{"formula": "β-silicon nitride", "sg": "P63/m", "case": "Ag atom occupying a Si lattice site (Ag_{Si}), charge -2, spin 1/2, about Cs symmetry, nucleus: Si with 4 N at 1.66 to 1.75 Å, 3.13 Å from the atom with the most spin", "xc": "PBEsol on HSE06 geometries", "remark": "the isotropic part lacks core polarization", "isotropic hyperfine constant a(²⁹Si) [MHz]": 9.55, "A_dip(²⁹Si) (A∥ = A_iso + 2A_dip) [MHz]": -1.35}
{"formula": "amorphous indium gallium zinc oxide with an atomic ratio of In:Ga:Zn = 3:1:1", "case": "In atom (bonded to 6 O at 2.11 to 2.25 Å), defect-free, quenched sample 8", "xc": "r2SCAN", "remark": "such values missed their lab check, which had only other elements; a learned potential made the glass", "¹¹⁵In quadrupolar coupling constant C_Q [MHz]": -120, "EFG asymmetry parameter η": 0.25}
{"formula": "reaction SiH3N(CH3)2* → N(CH3)2* + SiH3* on Si-terminated MnP-type RhSi(011) (axes b < a < c) precovered with 3.8 CH2CHCH2 per nm²", "case": "1.58 nm² cell", "xc": "harmonic transition-state theory on RPBE//rev-vdW-DF2", "remark": "the layer rearranges into a higher form than its reference, and a lower one may exist; an adsorbed state may be short-lived; it may split as it lands; the layer has a lower arrangement that the search missed; only an estimate, as no saddle converged; may be too fast, as any rise to the separated fragments isn't counted; the reactant is unbound in this method, so this means little", "log10 k_fwd (s⁻¹) at 200 °C": 8.9, "log10 k_fwd (s⁻¹) at 300 °C": 9.6, "log10 k_fwd (s⁻¹) at 400 °C": 10.1}
{"formula": "SiH4* + Cl* → SiH3* + HCl* step on the (111) surface of NiSi, Ni/Si-terminated and precovered with 6.9 Cl per nm²", "case": "1.16 nm² cell", "xc": "r²SCAN+rVV10//rev-vdW-DF2", "remark": "not checked against measurements; the layer rearranges into a higher form than its reference, and a lower one may exist", "surface reaction energy ΔE, each adsorbate in its own cell [eV]": 0.27}
{"formula": "Al0.75Sc0.25N in the flat-layer P6_3/mmc-type hexagonal structure (planarity imposed), with Ca on 2.08% and Si on 2.08% of cation sites", "case": "stress-free, one quasi-random Al34Sc12SiCaN48 cell", "xc": "PBEsol", "remark": "not checked against measurements", "cell parameter a [angstrom]": 3.414, "c-axis lattice parameter [angstrom]": 4.245}
{"formula": "the first intermediate in the aqueous cleavage of the Si-O bond of Si(OH)2F-OSiH3 (a cluster model of SiO2) by H3PO4", "case": "6 further explicit waters, etchant at 1 mol/L, associative path; at this point: adduct", "xc": "B3LYP-D4/C-PCM", "Si(central)–O(leaving) bond length [angstrom]": 1.653}
{"formula": "c-silicon", "case": "Zn-Cr pair (Zn_{Si}–Cr_{i}), net spin 4 μB at charge 0 and 5 μB at charge -1", "xc": "HSE06 + one-dimensional multiphonon theory", "remark": "the carrier changes its orbital on the way; depends on where the coupling is taken; such values missed their lab check badly, and real capture can be far faster", "direct nonradiative multiphonon electron capture cross section at T = 300 K, initial charge state 0 [cm²]": 4.8e-16, "direct nonradiative multiphonon electron capture cross section at T = 150 K, initial charge state 0 [cm²]": 1.7e-16, "direct nonradiative multiphonon electron capture cross section at T = 450 K, initial charge state 0 [cm²]": 7.9e-16, "nonradiative electron capture coefficient at 300 K, direct multiphonon emission, for a center initially in charge state 0 [cm³/s]": 9.9e-09, "local Arrhenius activation energy of the electron-capture cross-section σn at about 300 K, trap charge 0 before capture [eV]": 0.04}
{"formula": "a single Au adatom on Mo(211)", "xc": "r²SCAN+rVV10", "remark": "the slab's magnetism may be an artefact", "nearest-neighbour distance to Mo at the saddle point for the most facile hop [angstrom]": 2.71, "transition-state height above the clean surface's topmost atom, for the lowest-barrier hop [angstrom]": 1.48, "Bader charge in the transition state (TS) of the easiest hop [e]": -0.65, "magnitude of the Hirshfeld atomic spin population N↑ − N↓ of the adatom at the easiest hop's saddle point [μB]": 0.01}
{"formula": "single B adatom on bare CoSi2(111), ending in a Si-Co-Si trilayer", "xc": "rev-vdW-DF2", "remark": "the same calculation in r2SCAN+rVV10 missed its lab check on barriers; it lies within the top layers, so is no ordinary adatom", "minimum activation energy for surface diffusion by hopping [eV]": 1.084}
{"formula": "hexagonal rhenium", "sg": "P63/mmc", "case": "Y diffusion by exchange with a vacancy, on Re's site, paired with a vacancy of Re", "xc": "RPBE on r²SCAN geometries", "remark": "the same calculation in r2SCAN missed its lab check on differences between solutes; may not be converged with the cell's size", "activation energy for diffusion including vacancy formation, thermal equilibrium vacancies [eV]": 3.83, "activation energy for diffusion with a frozen-in vacancy concentration [eV]": 0.70}
{"formula": "amorphous indium-zinc oxide (1:5 In:Zn)", "case": "O atom (bonded to 4 Zn; 3.61 Å from the defect) at an O vacancy holding one H (charge -1; as H on metal; the missing O was bonded to 4 Zn; nearest metals Zn at 1.7 Å, Zn at 1.8 Å, Zn at 1.9 Å, Zn at 2.1 Å and Zn at 3.2 Å)", "xc": "LAK on r²SCAN geometries", "remark": "such values missed their lab check; a learned potential made the glass; it may ionize in a larger cell; metals trap two of the electrons, and in HSE06 such forms are almost never as stable as charge +1", "¹⁷O QCC (C_Q) [MHz]": 1.23}
{"formula": "monoclinic hafnium oxide", "case": "C-Ca pair (C_{O}–Ca_{Hf}), charge 0, spin 1, on the O site with 3 Hf at a mean 2.08 Å, about C1 symmetry, nucleus: O with 1 C at 1.33 Å, 2 Hf at 2.11 to 2.80 Å and 1 Ca at 2.25 Å, 1.33 Å from the atom with the most spin", "xc": "r²SCAN on HSE06 geometries", "remark": "in a test radical the isotropic part was over 25% off the all-electron value", "¹⁷O isotropic hyperfine coupling constant [MHz]": -23.2, "uniaxial hyperfine constant b of the oxygen-17 nucleus (A∥ = a + 2b) [MHz]": 11.1}
{"formula": "2H-aluminum nitride", "case": "O-Sc pair (O_{N}–Sc_{Al}), charge 0, spin 1/2, about C1 symmetry, nucleus: N with 4 Al at 1.87 to 1.90 Å, 3.6 Å from the atom with the most spin", "xc": "HSE06", "site-projected net spin of p character (PAW sphere) [electrons]": 0.020}
{"formula": "splitting of surface-bound SiH3Cl into adsorbed SiH2Cl and one hydrogen adatom on the silicon-terminated (110) face of Mo3Si precovered with 17.0 oxygen atoms per square nanometer", "case": "1.35 nm² cell", "xc": "harmonic transition-state theory on r²SCAN+rVV10//rev-vdW-DF2", "remark": "the same calculation in rev-vdW-DF2 missed its lab check on clean surfaces' barriers; the layer has a lower arrangement that the search missed; the surface itself rearranges; counts from the reactant's rearranged layer; the top may be too high, as its layer is in a higher form than the reactant's; the search may have missed a lower arrangement of the layer; may include a further rebuilding of the surface; only an estimate, as no saddle converged", "log10(reaction probability per collision from the gas) at 300 °C, site blocking by the layer ignored": -41.9}
{"formula": "Mo on the W site at the coincidence interface between tetragonal WSi2(110) and Ti-terminated TiN(111)", "case": "one solute atom per 0.71 nm², matched at 4:9 surface cells, rotated by 0.2°, TiN strained by 1.2% and 0.4%", "xc": "r2SCAN", "remark": "this method missed its lab check; an idealized interface, with no sites tried inside the TiN; the conductor would break within itself first", "solute-induced change in the work of separation per solute atom in the Rice-Wang model, solute on the WSi2 side after fracture (negative = embrittling) [eV]": -0.10, "shift in the work of separation per unit interface area due to segregation, for cleavage leaving the solute on WSi2 [J m-2]": -0.02}
{"formula": "outward diffusion of N at the Si/Ti-terminated Ti5Si3(0001) surface", "case": "2.1 N atoms/nm², from its most stable site 2.15 to 4.3 Å deep to that up to 2.15 Å deep", "xc": "RPBE on rescaled rev-vdW-DF2 geometries", "remark": "not checked against measurements", "overall electronic energy barrier (w/o ZPVE) [eV]": 3.07}